Relaxed structures from a DFT study of a Ga vacancy near the interface of pseudomorphic Al0.5Ga0.5N on GaN(0001)

They can include metastable forms and reference structures, such as a clean host or a free molecule. Learned potentials proposed many of the starting structures, and made any amorphous part.

A periodic cell (Al40Ga119N160, net moment 3 μB), relaxed in HSE06:
319
Lattice="12.7344 0 0 0 11.0283 0 0 0 25.6158" pbc="T T T"
N 0.003 1.841 0.727
N 3.183 1.828 0.668
N 6.365 1.833 0.714
N 9.546 1.839 0.683
N 1.584 4.599 0.667
N 4.775 4.595 0.726
N 7.959 4.599 0.669
N 11.143 4.597 0.725
N 3.179 7.352 0.713
N 6.37 7.35 0.669
N 9.552 7.355 0.725
N 12.73 7.352 0.68
N 1.593 10.11 0.725
N 4.772 10.103 0.682
N 7.96 10.11 0.725
N 11.139 10.111 0.682
Ga 1.597 0.921 1.349
Ga 4.769 0.912 1.332
Ga 7.961 0.922 1.349
Ga 11.136 0.919 1.336
Ga 0.004 3.681 1.349
Ga 3.176 3.672 1.291
Ga 6.368 3.679 1.309
Ga 9.543 3.676 1.335
Ga 1.584 6.431 1.331
Ga 4.779 6.433 1.309
Ga 7.955 6.431 1.332
Ga 11.146 6.437 1.348
Ga 3.185 9.189 1.349
Ga 6.363 9.184 1.335
Ga 9.555 9.195 1.348
Ga 12.727 9.189 1.335
N 2.977 3.556 3.216
N 6.567 3.562 3.231
N 4.777 6.663 3.231
N 1.588 0.913 3.305
N 4.772 0.905 3.295
N 7.964 0.914 3.305
N 11.139 0.922 3.297
N 9.554 3.679 3.297
N 12.728 3.68 3.305
N 1.58 6.437 3.295
N 7.966 6.437 3.295
N 11.143 6.435 3.304
N 3.176 9.194 3.306
N 6.373 9.194 3.298
N 9.556 9.193 3.304
N 12.727 9.19 3.296
Ga 9.55 1.842 3.94
Ga 12.733 1.841 3.937
Ga 11.14 4.598 3.941
Ga 9.558 7.358 3.939
Ga 12.726 7.358 3.942
Ga 1.581 10.107 3.941
Ga 4.775 10.095 3.942
Ga 7.966 10.108 3.941
Ga 11.143 10.115 3.94
Ga 3.195 1.797 3.967
Ga 6.354 1.797 3.966
Ga 1.565 4.625 3.968
Ga 7.986 4.625 3.969
Ga 3.142 7.358 3.966
Ga 6.408 7.361 3.969
N 3.182 1.829 5.904
N 6.367 1.829 5.903
N 9.55 1.839 5.896
N 12.733 1.839 5.894
N 1.585 4.599 5.904
N 7.966 4.599 5.905
N 11.142 4.595 5.897
N 3.175 7.357 5.903
N 6.374 7.358 5.905
N 9.551 7.353 5.896
N 12.733 7.353 5.898
N 1.589 10.109 5.897
N 4.775 10.108 5.898
N 7.96 10.11 5.897
N 11.142 10.111 5.896
N 4.776 4.596 5.975
Ga 1.588 0.919 6.536
Ga 4.775 0.918 6.542
Ga 7.96 0.919 6.537
Ga 11.142 0.92 6.531
Ga 3.207 3.69 6.502
Ga 6.343 3.689 6.503
Ga 9.551 3.676 6.537
Ga 12.733 3.675 6.536
Ga 1.591 6.434 6.543
Ga 4.775 6.407 6.504
Ga 7.959 6.434 6.544
Ga 11.141 6.433 6.534
Ga 3.182 9.191 6.537
Ga 6.367 9.192 6.537
Ga 9.55 9.19 6.534
Ga 12.733 9.191 6.534
N 1.587 0.917 8.493
N 4.774 0.918 8.494
N 7.96 0.917 8.493
N 11.142 0.919 8.488
N 3.173 3.67 8.486
N 6.376 3.67 8.49
N 9.553 3.676 8.491
N 12.73 3.676 8.493
N 1.589 6.434 8.494
N 4.774 6.445 8.49
N 7.96 6.434 8.495
N 11.141 6.433 8.492
N 3.181 9.193 8.494
N 6.367 9.193 8.492
N 9.55 9.19 8.492
N 12.732 9.19 8.489
Ga 3.182 1.843 9.12
Ga 6.367 1.841 9.123
Ga 9.551 1.839 9.123
Ga 12.732 1.838 9.126
Ga 1.595 4.592 9.12
Ga 4.773 4.594 9.094
Ga 7.956 4.592 9.121
Ga 11.14 4.595 9.127
Ga 0 7.353 9.125
Ga 3.185 7.351 9.123
Ga 6.363 7.353 9.121
Ga 9.549 7.352 9.127
Ga 1.589 10.109 9.126
Ga 4.775 10.11 9.125
Ga 7.957 10.109 9.127
Ga 11.142 10.11 9.122
N 3.184 1.838 11.079
N 6.364 1.835 11.085
N 9.552 1.839 11.08
N 12.73 1.837 11.085
N 1.591 4.596 11.079
N 4.771 4.593 11.072
N 7.961 4.597 11.08
N 11.139 4.594 11.086
N 0 7.354 11.081
N 3.179 7.352 11.085
N 6.369 7.354 11.08
N 9.548 7.351 11.086
N 1.587 10.108 11.086
N 4.776 10.11 11.081
N 7.956 10.108 11.086
N 11.143 10.111 11.079
Ga 1.593 0.92 11.71
Ga 4.772 0.918 11.72
Ga 7.959 0.92 11.71
Ga 11.139 0.918 11.721
Ga 0.001 3.677 11.71
Ga 3.183 3.676 11.714
Ga 6.364 3.679 11.703
Ga 9.546 3.675 11.721
Ga 1.588 6.431 11.72
Ga 4.776 6.431 11.703
Ga 7.955 6.431 11.72
Ga 11.143 6.434 11.711
Ga 3.184 9.19 11.71
Ga 6.364 9.188 11.721
Ga 9.551 9.191 11.711
Ga 12.73 9.189 11.722
N 1.621 0.937 13.665
N 4.744 0.901 13.688
N 7.989 0.937 13.665
N 11.111 0.901 13.689
N 0.029 3.694 13.665
N 3.152 3.659 13.685
N 6.396 3.694 13.661
N 9.519 3.658 13.689
N 1.56 6.416 13.688
N 7.928 6.416 13.688
N 4.805 6.45 13.661
N 11.172 6.451 13.666
N 3.213 9.208 13.665
N 6.336 9.173 13.689
N 9.58 9.208 13.665
N 12.703 9.173 13.689
Ga 0.001 1.839 14.281
Al 3.181 1.838 14.266
Ga 6.368 1.841 14.279
Al 9.548 1.837 14.268
Al 1.59 4.594 14.266
Ga 4.777 4.596 14.278
Al 7.956 4.594 14.266
Ga 11.144 4.596 14.281
Ga 3.186 7.353 14.279
Al 6.364 7.351 14.266
Ga 9.552 7.353 14.281
Al 12.732 7.351 14.268
Ga 1.593 10.111 14.281
Al 4.773 10.109 14.267
Ga 7.96 10.111 14.281
Al 11.14 10.108 14.268
N 3.15 1.82 16.163
N 9.517 1.819 16.165
N 0.028 1.855 16.24
N 6.395 1.855 16.239
N 1.558 4.576 16.164
N 4.803 4.612 16.238
N 7.925 4.576 16.164
N 11.17 4.612 16.24
N 6.333 7.333 16.163
N 12.701 7.333 16.165
N 3.211 7.369 16.239
N 9.578 7.369 16.24
N 1.619 10.126 16.24
N 4.742 10.091 16.164
N 7.987 10.126 16.24
N 11.109 10.091 16.165
Al 1.596 0.922 16.801
Ga 4.765 0.914 16.804
Al 7.963 0.922 16.801
Ga 11.132 0.914 16.806
Al 0.004 3.679 16.801
Ga 3.174 3.671 16.805
Al 6.371 3.679 16.8
Ga 9.54 3.671 16.805
Ga 1.582 6.428 16.805
Al 4.779 6.436 16.8
Ga 7.948 6.428 16.805
Al 11.146 6.436 16.801
Al 3.188 9.193 16.8
Ga 6.357 9.185 16.805
Al 9.555 9.193 16.802
Ga 12.724 9.185 16.805
N 1.625 0.939 18.696
N 7.992 0.939 18.696
N 0.033 3.696 18.696
N 6.4 3.696 18.696
N 4.808 6.453 18.696
N 11.175 6.453 18.696
N 3.216 9.21 18.695
N 9.584 9.21 18.696
N 4.743 0.901 18.765
N 11.11 0.901 18.765
N 3.151 3.658 18.765
N 9.518 3.658 18.765
N 1.559 6.415 18.765
N 7.926 6.415 18.765
N 6.335 9.172 18.765
N 12.701 9.172 18.765
Ga 0.007 1.843 19.332
Al 3.177 1.835 19.331
Ga 6.375 1.843 19.332
Al 9.544 1.835 19.332
Al 1.585 4.592 19.331
Ga 4.782 4.6 19.332
Al 7.953 4.592 19.331
Ga 11.15 4.6 19.332
Al 6.361 7.349 19.331
Al 12.727 7.349 19.331
Ga 3.191 7.357 19.331
Ga 9.558 7.357 19.332
Ga 1.599 10.114 19.332
Al 4.769 10.105 19.33
Ga 7.966 10.114 19.332
Al 11.136 10.106 19.333
N 3.147 1.817 21.225
N 9.515 1.818 21.225
N 1.555 4.574 21.225
N 7.923 4.574 21.225
N 6.331 7.332 21.225
N 12.697 7.333 21.224
N 4.739 10.088 21.223
N 11.107 10.09 21.226
N 0.029 1.855 21.294
N 6.397 1.855 21.295
N 4.805 4.612 21.296
N 11.172 4.613 21.294
N 3.213 7.37 21.294
N 9.581 7.371 21.294
N 1.621 10.127 21.294
N 7.989 10.127 21.294
Al 1.594 0.921 21.861
Ga 4.764 0.911 21.857
Al 7.965 0.921 21.862
Ga 11.131 0.913 21.863
Al 0.003 3.678 21.861
Ga 3.172 3.67 21.858
Al 6.372 3.679 21.861
Ga 9.541 3.67 21.86
Ga 1.579 6.428 21.857
Al 4.779 6.437 21.86
Ga 7.949 6.428 21.858
Al 11.146 6.437 21.863
Al 3.187 9.194 21.861
Ga 6.356 9.186 21.86
Al 9.555 9.194 21.864
Ga 12.723 9.185 21.862
N 1.623 0.938 23.757
N 4.74 0.895 23.816
N 7.995 0.939 23.758
N 11.107 0.9 23.823
N 0.032 3.696 23.756
N 3.148 3.656 23.821
N 6.402 3.696 23.759
N 9.517 3.656 23.819
N 1.554 6.415 23.815
N 7.926 6.415 23.816
N 4.809 6.454 23.759
N 11.176 6.454 23.759
N 3.217 9.212 23.757
N 6.333 9.172 23.819
N 9.585 9.211 23.76
N 12.699 9.171 23.822
Ga 0.004 1.842 24.389
Al 3.179 1.829 24.387
Ga 6.372 1.835 24.379
Al 9.546 1.837 24.398
Al 1.582 4.596 24.387
Ga 4.779 4.598 24.372
Al 7.959 4.596 24.388
Ga 11.147 4.599 24.388
Ga 3.183 7.358 24.378
Al 6.367 7.352 24.388
Ga 9.556 7.356 24.388
Al 12.728 7.351 24.396
Ga 1.595 10.112 24.388
Al 4.771 10.105 24.396
Ga 7.964 10.112 24.388
Al 11.138 10.108 24.398

A periodic cell (Al40Ga119N160, net moment 1 μB), relaxed in HSE06:
319
Lattice="12.7344 0 0 0 11.0283 0 0 0 25.6158" pbc="T T T"
N 0.002 1.84 0.727
N 3.182 1.827 0.666
N 6.363 1.84 0.721
N 9.545 1.839 0.683
N 1.582 4.598 0.667
N 4.776 4.594 0.719
N 7.95 4.596 0.676
N 11.14 4.596 0.725
N 3.179 7.354 0.713
N 6.372 7.351 0.667
N 9.553 7.355 0.725
N 12.73 7.352 0.68
N 1.593 10.109 0.725
N 4.773 10.103 0.681
N 7.96 10.112 0.726
N 11.139 10.11 0.682
Ga 1.598 0.922 1.343
Ga 4.775 0.915 1.331
Ga 11.132 0.92 1.334
Ga 0.001 3.681 1.343
Ga 3.184 3.673 1.281
Ga 9.533 3.677 1.341
Ga 1.585 6.43 1.323
Ga 4.782 6.425 1.299
Ga 7.954 6.424 1.331
Ga 11.144 6.435 1.344
Ga 3.188 9.191 1.343
Ga 6.365 9.184 1.33
Ga 9.553 9.194 1.347
Ga 12.726 9.189 1.33
Ga 7.955 0.928 1.355
Ga 6.364 3.681 1.413
N 2.97 3.554 3.209
N 4.777 6.671 3.222
N 1.589 0.912 3.303
N 4.78 0.904 3.295
N 7.964 0.908 3.308
N 11.141 0.92 3.297
N 6.413 3.65 3.298
N 9.559 3.68 3.299
N 12.731 3.679 3.303
N 1.581 6.438 3.294
N 7.971 6.43 3.295
N 11.148 6.434 3.303
N 3.181 9.196 3.304
N 6.376 9.19 3.296
N 9.558 9.186 3.305
N 12.729 9.189 3.295
Ga 3.204 1.791 3.946
Ga 9.543 1.845 3.926
Ga 12.732 1.839 3.928
Ga 6.361 1.881 3.919
Ga 7.916 4.577 3.923
Ga 11.131 4.595 3.93
Ga 9.555 7.347 3.93
Ga 6.42 7.356 3.949
Ga 12.723 7.359 3.935
Ga 1.582 10.107 3.93
Ga 4.787 10.104 3.933
Ga 7.968 10.114 3.929
Ga 11.14 10.114 3.932
Ga 1.557 4.626 3.954
Ga 3.139 7.366 3.952
N 0.002 1.838 5.892
N 3.185 1.827 5.896
N 6.372 1.824 5.895
N 9.554 1.838 5.893
N 1.586 4.6 5.9
N 7.971 4.597 5.897
N 11.146 4.597 5.893
N 9.553 7.35 5.894
N 0.002 7.351 5.895
N 3.175 7.356 5.899
N 6.378 7.355 5.898
N 1.589 10.107 5.892
N 4.777 10.106 5.895
N 7.965 10.104 5.893
N 11.145 10.108 5.894
N 4.774 4.596 6.166
Ga 1.585 0.912 6.528
Ga 4.786 0.916 6.531
Ga 7.965 0.913 6.521
Ga 11.142 0.918 6.523
Ga 3.138 3.645 6.536
Ga 6.417 3.646 6.519
Ga 9.557 3.675 6.522
Ga 12.724 3.673 6.53
Ga 1.587 6.436 6.542
Ga 7.968 6.426 6.532
Ga 11.142 6.432 6.529
Ga 4.779 6.489 6.538
Ga 3.182 9.201 6.531
Ga 6.376 9.198 6.529
Ga 9.554 9.187 6.526
Ga 12.732 9.189 6.528
N 1.591 0.916 8.487
N 4.776 0.916 8.488
N 7.962 0.916 8.486
N 11.145 0.918 8.483
N 0 3.675 8.489
N 3.175 3.669 8.494
N 6.376 3.67 8.493
N 9.554 3.675 8.484
N 1.592 6.433 8.493
N 4.776 6.443 8.498
N 7.961 6.433 8.489
N 11.144 6.432 8.489
N 0.001 9.189 8.486
N 3.183 9.19 8.489
N 6.369 9.19 8.486
N 9.553 9.188 8.488
Ga 3.185 1.83 9.125
Ga 6.37 1.831 9.123
Ga 9.553 1.837 9.116
Ga 12.732 1.835 9.122
Ga 1.588 4.595 9.127
Ga 4.778 4.591 9.114
Ga 7.966 4.594 9.121
Ga 11.141 4.593 9.123
Ga 3.179 7.355 9.13
Ga 6.376 7.355 9.125
Ga 9.552 7.351 9.123
Ga 12.733 7.353 9.123
Ga 1.589 10.107 9.124
Ga 4.778 10.108 9.121
Ga 7.962 10.108 9.121
Ga 11.144 10.11 9.118
N 3.186 1.837 11.079
N 6.365 1.834 11.082
N 9.554 1.838 11.075
N 12.732 1.835 11.081
N 1.593 4.596 11.08
N 4.773 4.593 11.076
N 7.963 4.595 11.077
N 11.141 4.593 11.082
N 9.549 7.35 11.082
N 0.002 7.353 11.078
N 3.18 7.35 11.086
N 6.371 7.353 11.079
N 1.589 10.107 11.082
N 4.778 10.108 11.077
N 7.957 10.106 11.081
N 11.145 10.11 11.075
Ga 1.593 0.919 11.71
Ga 4.774 0.916 11.721
Ga 7.962 0.919 11.708
Ga 11.14 0.917 11.719
Ga 0.001 3.675 11.71
Ga 3.182 3.674 11.719
Ga 6.369 3.676 11.706
Ga 9.549 3.673 11.719
Ga 1.588 6.431 11.723
Ga 4.778 6.432 11.708
Ga 7.958 6.43 11.721
Ga 11.144 6.433 11.71
Ga 3.185 9.191 11.711
Ga 6.366 9.188 11.721
Ga 9.553 9.19 11.708
Ga 12.731 9.188 11.72
N 1.622 0.936 13.663
N 4.745 0.9 13.686
N 7.99 0.936 13.661
N 11.112 0.9 13.685
N 0.03 3.693 13.663
N 3.153 3.658 13.685
N 6.397 3.693 13.66
N 9.521 3.657 13.686
N 1.561 6.415 13.687
N 4.806 6.45 13.661
N 7.929 6.415 13.686
N 11.173 6.45 13.663
N 3.214 9.207 13.663
N 6.337 9.172 13.686
N 9.581 9.207 13.662
N 12.704 9.172 13.686
Ga 0.002 1.838 14.281
Al 3.182 1.837 14.267
Ga 6.37 1.839 14.28
Al 9.55 1.836 14.267
Al 1.59 4.593 14.268
Ga 4.778 4.595 14.28
Al 7.957 4.593 14.266
Ga 11.144 4.596 14.281
Ga 3.186 7.353 14.281
Al 6.366 7.35 14.267
Ga 9.553 7.353 14.281
Al 12.732 7.351 14.268
Ga 1.594 10.11 14.282
Al 4.774 10.108 14.268
Ga 7.962 10.11 14.281
Al 11.141 10.108 14.267
N 3.151 1.819 16.162
N 9.518 1.819 16.162
N 0.028 1.854 16.238
N 6.396 1.854 16.236
N 1.559 4.575 16.163
N 4.803 4.611 16.237
N 7.926 4.575 16.162
N 11.171 4.611 16.238
N 6.334 7.333 16.162
N 12.701 7.333 16.163
N 3.212 7.368 16.238
N 9.579 7.368 16.237
N 1.62 10.125 16.238
N 4.742 10.09 16.163
N 7.987 10.125 16.237
N 11.11 10.09 16.162
Al 1.596 0.922 16.802
Ga 4.766 0.913 16.806
Al 7.964 0.922 16.801
Ga 11.132 0.913 16.807
Al 0.004 3.679 16.802
Ga 3.174 3.67 16.806
Al 6.372 3.679 16.801
Ga 9.541 3.67 16.806
Ga 1.582 6.427 16.806
Al 4.78 6.436 16.802
Ga 7.949 6.427 16.806
Al 11.147 6.436 16.802
Al 3.188 9.193 16.802
Ga 6.358 9.184 16.806
Al 9.555 9.193 16.802
Ga 12.724 9.184 16.807
N 1.625 0.938 18.695
N 7.992 0.938 18.694
N 0.033 3.695 18.695
N 6.4 3.695 18.694
N 4.809 6.452 18.695
N 11.175 6.452 18.695
N 3.216 9.21 18.695
N 9.584 9.21 18.695
N 4.743 0.9 18.763
N 11.11 0.9 18.764
N 3.151 3.657 18.764
N 9.518 3.657 18.763
N 1.559 6.415 18.765
N 7.927 6.415 18.763
N 6.335 9.171 18.764
N 12.701 9.172 18.764
Ga 0.006 1.842 19.334
Al 3.177 1.834 19.333
Ga 6.375 1.842 19.333
Al 9.544 1.834 19.334
Al 1.585 4.591 19.333
Ga 4.783 4.599 19.333
Al 7.953 4.591 19.332
Ga 11.149 4.6 19.334
Al 6.361 7.349 19.333
Al 12.727 7.349 19.333
Ga 3.191 7.357 19.333
Ga 9.558 7.357 19.334
Ga 1.599 10.113 19.334
Al 4.769 10.105 19.332
Ga 7.967 10.114 19.334
Al 11.135 10.106 19.334
N 3.147 1.817 21.224
N 9.514 1.818 21.225
N 1.554 4.574 21.224
N 7.923 4.574 21.222
N 6.332 7.332 21.224
N 12.697 7.332 21.224
N 4.739 10.088 21.223
N 11.106 10.089 21.226
N 0.028 1.855 21.294
N 6.397 1.855 21.291
N 4.804 4.612 21.293
N 11.17 4.613 21.294
N 3.213 7.37 21.294
N 9.58 7.37 21.294
N 1.62 10.126 21.293
N 7.989 10.127 21.294
Al 1.594 0.921 21.863
Ga 4.766 0.912 21.861
Al 7.963 0.923 21.866
Ga 11.13 0.914 21.865
Al 0.001 3.678 21.863
Ga 3.172 3.67 21.861
Al 6.372 3.678 21.862
Ga 9.538 3.67 21.865
Ga 1.579 6.428 21.858
Al 4.78 6.436 21.862
Ga 7.949 6.426 21.861
Al 11.146 6.436 21.865
Al 3.188 9.194 21.862
Ga 6.357 9.185 21.861
Al 9.554 9.194 21.866
Ga 12.722 9.185 21.863
N 1.622 0.938 23.756
N 4.742 0.897 23.816
N 7.992 0.941 23.759
N 11.106 0.9 23.823
N 0.03 3.696 23.757
N 3.147 3.655 23.819
N 6.401 3.696 23.753
N 9.513 3.656 23.821
N 1.554 6.415 23.815
N 7.926 6.412 23.816
N 4.81 6.454 23.757
N 11.175 6.453 23.759
N 3.217 9.213 23.756
N 6.333 9.172 23.818
N 9.584 9.211 23.76
N 12.698 9.171 23.822
Ga 0.003 1.841 24.389
Al 3.18 1.829 24.386
Ga 6.371 1.844 24.395
Al 9.543 1.837 24.401
Al 1.582 4.595 24.386
Ga 4.785 4.595 24.381
Al 7.95 4.592 24.402
Ga 11.142 4.598 24.39
Ga 3.184 7.357 24.377
Al 6.368 7.352 24.388
Ga 9.553 7.355 24.389
Al 12.727 7.35 24.395
Ga 1.595 10.112 24.387
Al 4.772 10.107 24.396
Ga 7.963 10.116 24.39
Al 11.136 10.108 24.398

A periodic cell (Al40Ga119N160, charge -1, net moment 2 μB), relaxed in HSE06:
319
Lattice="12.7344 0 0 0 11.0283 0 0 0 25.6158" pbc="T T T"
N 0.002 1.84 0.728
N 3.182 1.823 0.661
N 6.362 1.83 0.71
N 9.543 1.837 0.684
N 1.579 4.6 0.66
N 4.767 4.59 0.713
N 7.955 4.597 0.668
N 11.14 4.595 0.726
N 6.367 7.349 0.668
N 3.175 7.351 0.71
N 9.549 7.353 0.728
N 12.726 7.352 0.681
N 1.59 10.108 0.726
N 4.77 10.1 0.682
N 7.957 10.109 0.728
N 11.137 10.11 0.684
Ga 4.759 0.914 1.339
Ga 11.138 0.92 1.343
Ga 6.353 3.68 1.307
Ga 9.54 3.676 1.342
Ga 1.582 6.421 1.338
Ga 4.771 6.419 1.306
Ga 7.949 6.428 1.336
Ga 6.357 9.182 1.341
Ga 12.727 9.186 1.343
Ga 1.603 0.926 1.365
Ga 7.955 0.923 1.355
Ga 0.012 3.683 1.364
Ga 3.162 3.663 1.381
Ga 11.145 6.433 1.353
Ga 3.182 9.185 1.355
Ga 9.553 9.194 1.354
N 3.078 3.612 3.239
N 6.578 3.556 3.22
N 4.777 6.68 3.22
N 1.583 0.895 3.311
N 4.764 0.903 3.295
N 7.959 0.915 3.309
N 11.135 0.919 3.301
N 9.546 3.679 3.301
N 12.712 3.683 3.31
N 1.575 6.428 3.295
N 7.961 6.438 3.299
N 11.136 6.433 3.307
N 3.173 9.186 3.309
N 6.368 9.195 3.302
N 9.551 9.192 3.308
N 12.723 9.18 3.301
Ga 0.008 1.845 3.928
Ga 9.547 1.842 3.941
Ga 3.185 1.885 3.928
Ga 1.638 4.571 3.929
Ga 11.144 4.593 3.942
Ga 12.73 7.343 3.941
Ga 9.556 7.356 3.941
Ga 1.58 10.108 3.94
Ga 4.763 10.104 3.942
Ga 7.96 10.11 3.942
Ga 11.144 10.113 3.94
Ga 6.337 1.799 3.964
Ga 7.982 4.626 3.976
Ga 3.134 7.344 3.965
Ga 6.405 7.364 3.976
N 3.182 1.835 5.896
N 6.368 1.833 5.905
N 9.551 1.84 5.9
N 12.733 1.838 5.894
N 1.59 4.596 5.896
N 7.971 4.6 5.912
N 11.142 4.596 5.902
N -0.001 7.351 5.901
N 3.179 7.355 5.906
N 6.377 7.363 5.912
N 9.551 7.353 5.901
N 1.588 10.107 5.901
N 4.774 10.109 5.901
N 7.961 10.112 5.9
N 11.142 10.11 5.899
N 4.796 4.608 6.029
Ga 1.598 0.927 6.521
Ga 4.766 0.928 6.53
Ga 7.956 0.924 6.534
Ga 11.146 0.923 6.526
Ga 0.012 3.679 6.522
Ga 3.229 3.702 6.479
Ga 6.337 3.697 6.517
Ga 9.553 3.677 6.537
Ga 1.595 6.421 6.53
Ga 4.777 6.399 6.516
Ga 7.957 6.434 6.545
Ga 11.143 6.431 6.532
Ga 0.001 9.188 6.529
Ga 3.182 9.188 6.533
Ga 6.365 9.195 6.536
Ga 9.55 9.191 6.532
N 1.588 0.917 8.49
N 4.776 0.919 8.493
N 7.963 0.917 8.496
N 11.143 0.919 8.489
N 3.171 3.669 8.493
N 6.39 3.665 8.513
N 9.556 3.676 8.495
N 12.732 3.677 8.491
N 1.591 6.435 8.494
N 7.961 6.435 8.501
N 11.142 6.434 8.495
N 4.776 6.459 8.513
N 3.18 9.195 8.496
N 6.37 9.197 8.495
N 9.551 9.19 8.494
N 12.732 9.19 8.491
Ga 0.001 1.84 9.116
Ga 3.182 1.847 9.111
Ga 6.368 1.839 9.123
Ga 9.553 1.84 9.119
Ga 1.599 4.591 9.112
Ga 4.775 4.595 9.071
Ga 7.96 4.592 9.125
Ga 11.145 4.594 9.121
Ga 0.003 7.351 9.118
Ga 3.184 7.354 9.123
Ga 6.364 7.357 9.124
Ga 9.55 7.352 9.125
Ga 1.589 10.112 9.118
Ga 4.775 10.113 9.119
Ga 7.959 10.11 9.123
Ga 11.144 10.111 9.117
N 3.185 1.836 11.08
N 6.365 1.832 11.091
N 9.553 1.84 11.081
N 12.731 1.837 11.083
N 1.591 4.598 11.081
N 4.773 4.595 11.069
N 7.966 4.599 11.088
N 11.141 4.594 11.086
N 0 7.354 11.08
N 3.177 7.354 11.091
N 6.373 7.357 11.088
N 9.55 7.352 11.088
N 1.587 10.109 11.085
N 4.777 10.11 11.082
N 7.958 10.108 11.088
N 11.144 10.112 11.079
Ga 1.594 0.922 11.704
Ga 4.771 0.918 11.716
Ga 7.96 0.921 11.708
Ga 11.141 0.919 11.716
Ga 0.003 3.678 11.704
Ga 3.185 3.678 11.703
Ga 6.364 3.68 11.695
Ga 9.549 3.675 11.719
Ga 1.589 6.431 11.716
Ga 4.776 6.429 11.695
Ga 7.957 6.433 11.72
Ga 11.145 6.434 11.707
Ga 3.184 9.192 11.706
Ga 6.364 9.19 11.719
Ga 9.553 9.192 11.708
Ga 12.732 9.189 11.716
N 1.621 0.937 13.663
N 4.744 0.901 13.689
N 7.99 0.937 13.666
N 11.112 0.901 13.688
N 0.029 3.693 13.664
N 3.153 3.659 13.683
N 6.397 3.694 13.66
N 9.521 3.658 13.69
N 1.56 6.416 13.689
N 7.929 6.417 13.691
N 4.805 6.451 13.66
N 11.172 6.451 13.665
N 3.213 9.209 13.665
N 6.336 9.174 13.69
N 9.581 9.208 13.665
N 12.703 9.173 13.688
Ga 0.002 1.84 14.276
Al 3.181 1.839 14.261
Ga 6.368 1.841 14.274
Al 9.549 1.837 14.265
Al 1.591 4.594 14.261
Ga 4.777 4.597 14.272
Al 7.956 4.594 14.262
Ga 11.145 4.596 14.278
Ga 3.186 7.353 14.274
Al 6.364 7.351 14.262
Ga 9.553 7.354 14.279
Al 12.733 7.352 14.265
Ga 1.593 10.111 14.277
Al 4.773 10.11 14.265
Ga 7.96 10.111 14.279
Al 11.141 10.109 14.265
N 3.15 1.819 16.16
N 9.518 1.819 16.163
N 0.027 1.854 16.237
N 6.395 1.855 16.236
N 1.558 4.576 16.16
N 4.803 4.612 16.235
N 7.926 4.576 16.161
N 11.17 4.612 16.238
N 6.333 7.333 16.161
N 12.7 7.334 16.162
N 3.211 7.369 16.235
N 9.579 7.369 16.239
N 1.619 10.126 16.237
N 4.742 10.09 16.163
N 7.987 10.126 16.238
N 11.109 10.091 16.162
Al 1.596 0.922 16.797
Ga 4.765 0.914 16.801
Al 7.963 0.922 16.799
Ga 11.132 0.913 16.804
Al 0.004 3.679 16.798
Ga 3.174 3.671 16.8
Al 6.371 3.679 16.797
Ga 9.54 3.671 16.803
Ga 1.582 6.428 16.801
Al 4.779 6.436 16.797
Ga 7.948 6.428 16.802
Al 11.146 6.436 16.799
Al 3.187 9.193 16.797
Ga 6.357 9.184 16.802
Al 9.555 9.193 16.8
Ga 12.724 9.185 16.803
N 1.623 0.938 18.692
N 7.992 0.938 18.693
N 0.032 3.695 18.692
N 6.4 3.695 18.692
N 4.808 6.453 18.691
N 11.175 6.452 18.693
N 3.215 9.21 18.691
N 9.584 9.21 18.694
N 4.742 0.9 18.76
N 11.109 0.9 18.763
N 3.15 3.657 18.76
N 9.517 3.657 18.762
N 1.558 6.415 18.761
N 7.926 6.414 18.762
N 6.334 9.171 18.762
N 12.7 9.172 18.762
Ga 0.006 1.842 19.332
Al 3.176 1.834 19.329
Ga 6.374 1.842 19.331
Al 9.544 1.834 19.332
Al 1.584 4.591 19.329
Ga 4.782 4.599 19.33
Al 7.952 4.591 19.331
Ga 11.149 4.6 19.332
Al 6.359 7.348 19.33
Al 12.726 7.349 19.331
Ga 3.19 7.357 19.33
Ga 9.558 7.357 19.333
Ga 1.598 10.114 19.331
Al 4.768 10.105 19.329
Ga 7.966 10.114 19.332
Al 11.135 10.106 19.333
N 3.145 1.816 21.218
N 9.514 1.817 21.223
N 1.553 4.574 21.218
N 7.922 4.574 21.222
N 6.33 7.332 21.221
N 12.695 7.332 21.221
N 4.738 10.087 21.219
N 11.105 10.089 21.225
N 0.027 1.855 21.29
N 6.396 1.854 21.29
N 4.804 4.612 21.289
N 11.17 4.613 21.291
N 3.211 7.37 21.289
N 9.58 7.37 21.292
N 1.619 10.126 21.29
N 7.988 10.126 21.292
Al 1.593 0.921 21.864
Ga 4.762 0.911 21.859
Al 7.963 0.921 21.864
Ga 11.131 0.913 21.867
Al 0.002 3.678 21.864
Ga 3.169 3.668 21.859
Al 6.37 3.678 21.862
Ga 9.54 3.669 21.864
Ga 1.578 6.426 21.859
Al 4.778 6.436 21.862
Ga 7.947 6.427 21.86
Al 11.146 6.435 21.866
Al 3.186 9.194 21.863
Ga 6.354 9.185 21.862
Al 9.554 9.193 21.867
Ga 12.722 9.184 21.866
N 1.621 0.937 23.753
N 4.739 0.894 23.811
N 7.994 0.937 23.756
N 11.106 0.899 23.823
N 0.03 3.694 23.753
N 3.144 3.654 23.809
N 6.4 3.694 23.754
N 9.515 3.655 23.818
N 1.552 6.414 23.81
N 7.924 6.414 23.814
N 4.807 6.453 23.753
N 11.174 6.452 23.758
N 3.215 9.212 23.754
N 6.331 9.171 23.817
N 9.584 9.21 23.76
N 12.697 9.17 23.821
Ga 0.006 1.842 24.398
Al 3.176 1.832 24.397
Ga 6.368 1.834 24.383
Al 9.544 1.835 24.403
Al 1.583 4.592 24.397
Ga 4.771 4.593 24.382
Al 7.954 4.593 24.392
Ga 11.148 4.596 24.396
Al 6.363 7.35 24.392
Al 12.728 7.349 24.402
Ga 3.18 7.356 24.382
Ga 9.554 7.354 24.394
Ga 1.594 10.114 24.396
Al 4.767 10.105 24.401
Ga 7.961 10.111 24.394
Al 11.137 10.107 24.404
